First-principles data

As3 Ca7 [P6$_{3}$mc, #186]; DFT (PBE); ρ 2.80 g cm⁻³; energy relative to competing phases 46 meV per atom; atomization energy per atom 3.07 eV/atom
Fe3 Mn1 Zr2 [Pmna, #53]; r2SCAN meta-GGA; ρ 7.41 g cm⁻³; energy relative to competing phases 8 meV per atom; atomization energy per atom 4.95 eV/atom; Fermi-level density of states 0.34 per eV per atom
Rh2 Y3 [R$\bar{3}$, #148]; r2SCAN meta-GGA; V/N 23.4 Å³/atom
double perovskite Ba$_{2}$ScOsO$_{6}$; DFT (PBE); ρ 7.29 g cm⁻³; energy relative to competing phases -67 meV per atom; atomization energy per atom 6.01 eV/atom; Fermi-level density of states 0.09 per eV per atom